DFT results

Crystal & Space group & Case & Theory & Remark & Result \\
\hline
C₁₆H₁₂N₂O₈PtS₄ & P-1, #2 & at 4 GPa & r2SCAN+D3(BJ) & - & lowest optical phonon at the zone centre (negative if imaginary) 71.73 cm⁻¹ \\
YNiIn intermetallic & P-62m, #189 & - & MS0 & - & density of states within about 0.2 eV of the Fermi level 0.760 states/eV per atom \\
CoIrAl₂ intermetallic & I4/mmm, #139 & - & PBEsol+DMFT & - & largest lasting moment of a d shell in the paramagnet 0.236 μB; largest instantaneous moment of a d shell 1.357 μB; mass enhancement of the quasiparticles 1.420 \\
ordered Hf₁.₅Zr₀.₅InC & P-6m2, #187 & - & DFT-r2SCAN & - & volume 17.7 Å³ per atom \\
HfTaC₂ (hafnium tantalum carbide) & R-3m, #166 & -3% biaxial strain in the (10-10) plane & rev-vdW-DF2 & - & calculated band gap 0.00 eV \\
ZrHfSnS₆ (zirconium hafnium tin sulfide) & P3m1, #156 & on the lattice of ZrHfSnSe6 & r2SCAN+rVV10 & - & bulk modulus 16 GPa \\
TiVFeCo & F-43m & - & MACE-MPA-0 (machine-learned potential) & - & lowest optical phonon at the zone centre (negative if imaginary) 167.7 cm⁻¹ \\
ordered Mg₀.₂Cd₀.₄Zn₀.₄O & I-4m2, #119 & +1.6% biaxial strain in the (001) plane, other dimensions held & DFT-r2SCAN & - & median energy of the optical transitions 6.052 eV; energy relative to the unstrained cell 5.134 meV/atom; mean in-plane stress, positive in tension 3.855 GPa \\
CsH₃Cd₂S₂O₁₀ & C2/m, #12 & - & DFT-r2SCAN & - & shear modulus (Hill average) 19.26 GPa; Young's modulus (Hill average) 48.64 GPa; Poisson's ratio (Hill average) 0.263; longitudinal speed of sound in a polycrystal 3.791 km/s; transverse speed of sound in a polycrystal 2.150 km/s \\
OsGe & P213 & - & DFT-r2SCAN & - & density 14.78 g/cm³; mean distance to the nearest neighbour 2.438 Å; lattice constant a 4.907 Å; mean distance from the Os site to its 13 nearest neighbours 2.811 Å \\
ordered In₀.₅Al₁.₅AsBi & P3m1, #156 & - & WC & doubtful: it includes the strain energy of another functional's geometry & energy of formation -0.07 eV per atom \\
La₂Pt₄InSi₃ (lanthanum platinum indium silicide) & P-4m2, #115 & +1% biaxial strain in the (001) plane & DFT-r2SCAN & - & lattice constant a 4.378 Å; lattice constant c 10.16 Å; density 10.72 g/cm³; mean distance to the nearest neighbour 2.641 Å; shortest distance from In to its first shell of neighbours 2.638 Å; longest distance from In to its first shell of neighbours 2.638 Å \\
Cs₂KCrF₆ (cesium potassium chromium fluoride) & Fm-3m, #225 & - & LDA+U & - & shear modulus (Hill average) 23.76 GPa; Young's modulus (Hill average) 61.71 GPa; elastic constant C11 101.9 GPa; elastic constant C12 25.74 GPa; elastic constant C44 17.15 GPa; largest spin moment on one atom 2.530 μB \\
ordered AgAl₀.₅Ga₀.₅Se₂ & I-4, #82 & -0.8% biaxial strain in the (001) plane & DFT-r2SCAN & - & hole mass (harmonic mean over directions) 0.379 m_e; energy relative to the unstrained cell 0.550 meV/atom; mean in-plane stress, positive in tension -0.440 GPa \\
Al₄SnSb₂Se & I-42m, #121 & on the lattice of Ga4SnSb2Se & HSE12s & - & mean electron mass 0.19 electron masses \\
ordered Hf₀.₂₅Zr₀.₇₅Se₁.₅Te₀.₅ & P3m1, #156 & at 4.5 GPa & optB88-vdW & - & calculated band gap 0.00 eV \\
Li2FeGeSe4 & Pmn21 & - & DFT-PBEsol & - & density 4.166 g/cm³; mean distance to the nearest neighbour 2.410 Å; lattice constant a 7.822 Å; lattice constant b 7.114 Å; lattice constant c 6.565 Å; mean distance from the Li site to its 4 nearest neighbours 2.528 Å \\
Mn₂Ag₂AsS₆ & C2/m, #12 & no spin & DFT-HSE06 & doubtful: it includes the strain energy of another functional's geometry & energy relative to the ferromagnetic start 1427 meV per Mn atom \\
Ag6CdGa & P4/mmm & - & OFR2 & - & density of states within about 0.2 eV of the Fermi level 0.304 states/eV per atom \\
CuTlTe₂ (copper thallium telluride) & P-4m2, #115 & - & MACE-MPA-0 (machine-learned potential) & - & bulk modulus 37 GPa \\
VMnCo₄Ga₂ intermetallic & R-3m, #166 & R-3m order with 50% unlike pairs & PET-OMat-S (machine-learned potential) & - & shear modulus (Hill average) 79.78 GPa; Young's modulus (Hill average) 207.3 GPa; elastic constant C11 307.5 GPa; elastic constant C12 115.0 GPa; elastic constant C13 95.83 GPa; elastic constant C33 319.8 GPa \\
PbSrBiSbO₆ & F-43m, #216 & - & MS-PBEl & - & calculated smallest direct gap 1.757 eV \\
Fe₂NiPb intermetallic & P4/mmm, #123 & - & LAK & - & calculated band gap 0.00 eV \\
hexagonal tricobalt nitride & - & -1.5% biaxial strain in the (11-20) plane & vdW-DF2 & - & density of states within about 0.2 eV of the Fermi level 1.304 states/eV per atom; spin polarisation near the Fermi level -34.31 %; largest spin moment on one atom 0.674 μB \\